Simulation summary

We ran r2SCAN+rVV10 on a Cl atom (bonded to Al of the surface; one of 2 alike) of intact adsorbed Si2Cl6 on clean Al(111) surface (0.91 nm⁻² coverage) (remark: partly dissociated, with a bond stretched by over 18%; at best metastable, as a reacted form is lower) and found that its bond length Cl-Al (to the surface) is 2.32 Å and its height above the adsorbate-free surface's top heavy atom is 2.6 Å.